DFT results

crystal & symmetry & functional & remark & result & lab value \\
\hline
BaI$_{2}$(100) on a LiBr(100) substrate & - & r²SCAN+rVV10 with HSE06 band edges & - & valence offset (film less substrate) 1.05 eV; conduction offset (film less substrate) -1.19 eV & - \\
Pnnm RuAs2(010) on Cmcm InVO4(011) & - & r²SCAN+rVV10 & - & work of separation 0.854 J/m²; shortest distance across 1.79 Å; interface dipole -0.582 eV & - \\
KMgF$_{3}$(100) on a BaSnO$_{3}$(110) substrate, coincidence cell 2 & - & r²SCAN+rVV10 with HSE06 band edges & - & valence offset (film less substrate) -2.95 eV; conduction offset (film less substrate) 4.26 eV & - \\
P63/mmc YCuO2(11-22) on I-4 ZnIn2Te4(001), fit 2 & - & r²SCAN+rVV10 & - & work of separation 1.32 J/m²; shortest distance across 2.05 Å; interface dipole -0.196 eV & - \\
Pd(110)/BaH$_{2}$(100) interface & - & r²SCAN+rVV10 with HSE06 band edges & this method failed a lab check: a barrier's change between two metals on one substrate & electron barrier 1.74 eV; hole barrier 2.14 eV & - \\
Al(110) deposited on AgTcO$_{4}$(112) & - & r²SCAN+rVV10 & this method failed a lab check: work of separation & work of separation 3.68 J/m² & - \\
Pd$_{2}$B(010)/PbO(100) interface & - & r²SCAN+rVV10 with HSE06 band edges & this method failed a lab check: a barrier's change between two metals on one substrate & electron barrier 1.03 eV; hole barrier 1.87 eV & - \\
MoN(11$\bar{2}$0)/PdF$_{4}$(100) interface & - & r²SCAN+rVV10 with HSE06 band edges & this method failed a lab check: a barrier's change between two metals on one substrate & electron barrier 0.964 eV; hole barrier 1.99 eV & - \\
Hf(0001)/HfO$_{2}$(210) (polar orthorhombic hafnia structure) & - & r²SCAN+rVV10 with HSE06 band edges & - & electron barrier 1.62 eV & Hf on HfO2: Schottky barrier for electrons = 2.15 eV (passive film grown on the metal, in electrolyte, internal photoemission) \\
HfTi on amorphous ZrO2 & - & r2SCAN meta-GGA & a learned potential made the glass; this method failed a lab check: effective work function on HfO₂ & effective work function 3.69 eV & - \\
Cr(110) on ZnTiO3(0001) (ilmenite structure) & - & r²SCAN+rVV10 & - & spacing 1.85 Å & - \\
AlN(10$\bar{1}$0) on a ScAlN$_{2}$(100) [wurtzite (11-20)] substrate & - & r²SCAN+rVV10 with HSE06 band edges & - & valence offset (film less substrate) -2.15 eV; conduction offset (film less substrate) -0.715 eV & - \\
cubic TaN(100) deposited on TaC(100) & - & r²SCAN+rVV10 & - & work of separation 3.74 J/m²; shortest distance across 2.22 Å; contact potential -0.494 eV & - \\
CuScO$_{2}$(11$\bar{2}$0) deposited on CaS(100) & - & r²SCAN+rVV10 & - & work of separation 1.12 J/m²; shortest distance across 2.50 Å; interface dipole -0.454 eV & - \\
CaAgTl & P$\bar{6}$m2, No. 187 & r2SCAN meta-GGA & - & volume 25.1 Å³/atom & - \\
GaSb(110) on a MgH$_{2}$(110) substrate, coincidence cell 2 & - & r²SCAN+rVV10 with HSE06 band edges & - & valence offset (film less substrate) 3.34 eV; conduction offset (film less substrate) -0.921 eV & - \\
WC(10$\bar{1}$0) deposited on NiGe(001) & - & r²SCAN+rVV10 & - & work of separation 3.02 J/m²; shortest distance across 1.93 Å; contact potential 1.04 eV & - \\
junction between Hg$_{0.25}$Cd$_{0.6875}$Mg$_{0.0625}$Te and InP$_{1-x}$Sb$_{x}$ (x = 0.875), pseudomorphic on InSb(110) & - & HSE06 + spin-orbit coupling & a layer has next to no gap & hole barrier from the first layer into the second -0.524 eV; calculated first layer's gap 0.887 eV; calculated second layer's gap -0.0930 eV & - \\
Pb(001)/Al-terminated Ti$_{2}$AlC(0001) (211 MAX structure) & - & r²SCAN+rVV10 & - & work of separation 1.13 J/m²; work of adhesion (at most twice the metal's surface energy) 0.933 J/m²; contact angle 0 degrees; spacing 2.52 Å & - \\
Fm-3m Ag(111) on P-3m1 PtS2(0001) & - & r²SCAN+rVV10 & this method failed a lab check: work of separation & work of separation 0.976 J/m² & - \\
Al0.25Ga0.75N/In0.25Al0.125Ga0.625N on ZnO(10−10) & - & HSE06 + spin-orbit coupling & - & electron barrier from the first layer into the second -0.670 eV; calculated first layer's gap 3.43 eV; calculated second layer's gap 2.53 eV & - \\
Sr$_{3}$SnO(110)/CsF(110) interface & - & r²SCAN+rVV10 with HSE06 band edges & this method failed a lab check: a barrier's change between two metals on one substrate & electron barrier 0.810 eV; hole barrier 6.54 eV & - \\
Ge(111) on a rhombohedral InSe(0001) substrate & - & r²SCAN+rVV10 with HSE06 band edges & - & valence offset (film less substrate) 0.839 eV; conduction offset (film less substrate) 0.386 eV & - \\
Pbcn BiVO4(010) on Pnma GeS(001) & - & r²SCAN+rVV10 with HSE06 band edges & - & valence offset (film less substrate) -2.57 eV; conduction offset (film less substrate) -0.708 eV & - \\